{"compound": "cubic Cu", "space_group": "Fm-3m", "system": "W impurity on the (111) surface, unreconstructed vicinal (557), A-type steps, 12.4 Å terraces, W adatom attached to the step, one per 7.6 Å of step length", "method": "PBEsol", "Δz above the unrelaxed step-edge atoms [angstrom]": -0.14, "signed horizontal distance from the ideal, unrelaxed step edge (downhill positive) [angstrom]": 2.10, "shortest W-Cu interatomic distance [angstrom]": 2.44}
{"compound": "Mo", "space_group": "Im-3m", "system": "adsorbed atomic H on the (110) surface, unreconstructed, with the step along [1-11], on the vicinal (5 4 -1) surface with terraces 11.5 Å wide, one H per 8.1 Å of step, with H at the step, bonded to 2 Mo of the step's edge and 1 Mo of the step's foot", "method": "PBEsol", "Δz above the unrelaxed step-edge atoms [angstrom]": -0.13, "signed horizontal distance from the ideal, unrelaxed step edge (downhill positive) [angstrom]": 1.27, "shortest H-Mo interatomic distance [angstrom]": 1.91}
{"compound": "Ru", "space_group": "P63/mmc", "system": "solute Ag on the (0001) surface, unreconstructed, with the B step (close-packed, with a triangular microfacet), on the vicinal (01-19) surface with terraces 10.5 Å wide on average, between A and B steps in turn, one Ag per 8.1 Å of step, with Ag in place of a step-edge Ru atom", "method": "PBEsol", "Δz above the unrelaxed step-edge atoms [angstrom]": 0.18, "signed horizontal distance from the ideal, unrelaxed step edge (downhill positive) [angstrom]": 0.07, "shortest Ag-Ru interatomic distance [angstrom]": 2.78}
{"compound": "Pd", "space_group": "Fm-3m", "system": "solute In on the (111) surface, unreconstructed, with the A step (close-packed, with a square microfacet), on the vicinal (557) surface with terraces 13.4 Å wide, one In per 8.2 Å of step, with In attached to the step as an adatom", "method": "PBEsol", "Δz above the unrelaxed step-edge atoms [angstrom]": -0.03, "signed horizontal distance from the ideal, unrelaxed step edge (downhill positive) [angstrom]": 2.26, "shortest In-Pd interatomic distance [angstrom]": 2.68}
{"compound": "cubic Pt", "space_group": "Fm-3m", "system": "H atom adsorption on the (111) surface, surface: unreconstructed (557), step type: A, terrace width: 13.6 Å, step length per H: 8.3 Å, site: fcc hollow at step, coordination: 1 Pt (terrace) + 2 Pt (step foot)", "method": "PBEsol", "Δz above the unrelaxed step-edge atoms [angstrom]": -1.21, "signed horizontal distance from the ideal, unrelaxed step edge (downhill positive) [angstrom]": 2.48, "shortest H-Pt interatomic distance [angstrom]": 1.83}